Computed values

formula & symmetry & theory & result \\
\hline
Bi2GaIn8 & #71 & DFT (r2SCAN) & product of resistivity and electron mean free path along the least favourable axis 17.0 ×10⁻¹⁶ Ω m² \\
LaMg2N2 & P-3m1 & DFT (r2SCAN) & product of resistivity and electron mean free path along the least favourable axis 821 ×10⁻¹⁶ Ω m² \\
Ga3Pd4Ba2Ge & #115 & DFT (r2SCAN) & product of resistivity and electron mean free path along the least favourable axis 44.8 ×10⁻¹⁶ Ω m² \\
CrNi6Rh & P-6m2 & DFT (r2SCAN) & product of resistivity and electron mean free path along the least favourable axis 12.2 ×10⁻¹⁶ Ω m²; transport spin polarisation 9 % \\
TiHf2Sc3N6 & #12 & DFT (r2SCAN) & product of resistivity and electron mean free path along the least favourable axis 15.9 ×10⁻¹⁶ Ω m² \\
V2In & I4/mmm & DFT (r2SCAN) & product of resistivity and electron mean free path along the least favourable axis 61.6 ×10⁻¹⁶ Ω m² \\
GaCoV & #189 & DFT (r2SCAN) & product of resistivity and electron mean free path along the least favourable axis 43.4 ×10⁻¹⁶ Ω m² \\
Sn2In3Mg3 & #47 & DFT (r2SCAN) & product of resistivity and electron mean free path along the least favourable axis 12.2 ×10⁻¹⁶ Ω m² \\
CaNiZn & P63/mmc & DFT (r2SCAN) & product of resistivity and electron mean free path along the least favourable axis 20.8 ×10⁻¹⁶ Ω m² \\
PuB4 & #127 & DFT (r2SCAN) & product of resistivity and electron mean free path along the least favourable axis 162 ×10⁻¹⁶ Ω m² \\
AcY2LaSe4 & #10 & r2SCAN+rVV10 & product of resistivity and electron mean free path along the least favourable axis 15.8 ×10⁻¹⁶ Ω m² \\
Hg3FrF9 & #191 & DFT (r2SCAN) & product of resistivity and electron mean free path along the least favourable axis 34.5 ×10⁻¹⁶ Ω m² \\